Calculated properties

Cu2HgPbSe4 (copper mercury lead selenide) (I-42m, no. 121) by PBEsol (remark: without LO-TO splitting) → highest phonon wavenumber at q = 0 (without LO–TO splitting) 197 1/cm
In2LuAlSe5S (P1, no. 1) by PBEsol → polycrystalline longitudinal elastic wave velocity vl 4.187 km s⁻¹, transverse sound velocity vt of the polycrystalline aggregate 2.103 km s⁻¹, θD from elastic constants 244.4 K
Ba2YAsO6 (Fm-3m, no. 225) by SOGGA → compression modulus 154 GPa
Sn3S3Se2Te (P3m1), on the lattice of Zr3S3Se2Te by optB88-vdW → calculated bandgap energy 0.00 eV
YVS4 (yttrium vanadium sulfide) (P-1, no. 2) by DD-RSH-CAM → calculated bandgap energy 3.05 eV
ordered PbCdS1.5Te0.5 (Pm, no. 6), +1.5% axial strain in the [010] direction by r2SCAN+SOC → elastic strain energy 0.724 meV per atom, σ (uniaxial, tension positive) 0.507 GPa
Nb-Cr-Mn compound Nb2CrMn (Fm-3m, no. 225) by SCAN → volume per atom 14.5 Å³ per atom
Ca2AgInSe4 (calcium silver indium selenide) (I-42m, no. 121) by LDA → volume per atom 29.7 Å³ per atom
Nb-Cu compound Nb3Cu2 (I4/mmm, no. 139), external pressure of 4 GPa by PBEsol → calculated bandgap energy 0.00 eV
NaHS (I4/m, no. 87), under biaxial strain of -2.4% in the (001) plane by r2SCAN (remark: without LO-TO splitting) → highest phonon wavenumber at q = 0 (without LO–TO splitting) 2468 1/cm
antiperovskite Sr3SnO (Pm-3m, no. 221), under biaxial strain of -2.4% in the (001) plane by r2SCAN → elastic strain energy 11.31 meV per atom, average in-plane stress (tensile positive) -2.947 GPa
V-W compound V2W (P-3m1, no. 164) by r2SCAN → phonon-limited basal-plane resistivity at 300 K 16.75 uOhm cm, c-axis electron-phonon resistivity at 300 K 18.60 uOhm cm, electron-phonon coupling constant λ 0.727, electronic MFP λe (T = 300 K) 4.067 nm
B3PSb2 (P3m1) by r2SCAN (remark: doubtful: the gap is so narrow that the bands may be crossed or inverted) → calculated bandgap energy 0.14 eV
Sc3InN4 (Cmmm), +4.5% biaxial strain in the (001) plane, other dimensions held by HSE06 → calculated smallest direct gap 1.730 eV
ordered Cd0.2Zn0.8Te (P3m1, no. 156), under biaxial strain of +2% in the (0001) plane by DD-RSH-CAM → calculated smallest direct gap 2.166 eV
Nb-Pt compound NbPt2 (Fd-3m, no. 227) by HSE12 → electronic DOS in a window of about ±0.2 eV centered on the Fermi energy 0.985 states/eV per atom, polycrystalline shear modulus in the Voigt-Reuss-Hill approximation 106.8 GPa, isotropic Young's modulus in the Voigt–Reuss–Hill (VRH) scheme 283.6 GPa, single-crystal elastic constant C11 377.4 GPa, single-crystal elastic constant C12 222.1 GPa, single-crystal elastic constant C44 132.2 GPa
Ti-Ni-Ga compound TiNiGa (P-62m, no. 189), (10-10)-plane biaxial strain: +1%, cell clamped out of plane by MACE-MPA-0 (machine-learned potential) → lowest zone-center optical phonon frequency (negative if imaginary) 111.9 1/cm
SrMg3Ga (Cmcm) by r2SCAN → electronic DOS in a window of about ±0.4 eV centered on the Fermi energy 0.523 states/eV per atom, highest Γ-point phonon frequency of the simulation cell 269.0 1/cm
Mg2SiTe4 (I-42m, no. 121) by HSEsol+SOC → calculated bandgap energy 2.14 eV
Ba2Pb2As2O (I4/mmm, no. 139) by PBEsol → single-crystal elastic constant C33 89.37 GPa, single-crystal elastic constant C44 18.23 GPa, VRH Poisson's ratio 0.268, polycrystalline longitudinal elastic wave velocity vl 3.406 km s⁻¹, transverse sound velocity vt of the polycrystalline aggregate 1.916 km s⁻¹, θD from elastic constants 208.4 K
Ba2Zn4Bi3P (barium zinc bismuth phosphide) (C222, no. 21), under biaxial strain of +1.5% in the (001) plane by PBEsol (remark: without LO-TO splitting) → highest phonon wavenumber at q = 0 (without LO–TO splitting) 198 1/cm
ordered Cs0.5K1.5AgSb (Pm, no. 6) by Hartree-Fock → volume per atom 43.0 Å³ per atom
In3AuO6 (indium gold oxide) (P-1, no. 2) by r2SCAN → static k value 13.6
Zr-Nb-Al compound ZrNbAl (I4/mmm, no. 139) by AM05 → calculated bandgap energy 0.00 eV